Computed values

* VMoS4, nanosheet, -0.8% in-plane uniaxial strain perpendicular to the shortest lattice vector: GGA-PBEsol E_vac − EF 5.95 eV
* ZrAl2BaO6 [R32]: GGA-PBEsol electron band mass 1.07 m₀
* TaHf3Se7Te [P3m1], [0001] axis strained uniaxially by +3%: rVV10 mean transverse strain ε_trans -0.268 %
* Sn3Si5 [R3m]: MACE-MPA-0 (machine-learned potential) lowest Γ-point phonon frequency excluding acoustic modes (imaginary reported as negative) 46.60 cm⁻¹
* In4P2AsSb [I-42m]: GGA-PBE mean atomic volume 29.6 A^3/atom
* ScAuSbCl [R3m], P = 1.5 GPa: GGA-PBE cell length a 4.444 Å, cell parameter along the c axis 18.16 Å, mass density 6.400 g/cc, average distance from each atom to its closest neighbor 2.729 Å
* InS [R3m]: PBE+D3(BJ) lowest Γ-point phonon frequency excluding acoustic modes (imaginary reported as negative) 47.03 cm⁻¹
* CrMo3O12 [Pm]: r2SCAN+rVV10 mean atomic volume 12.1 A^3/atom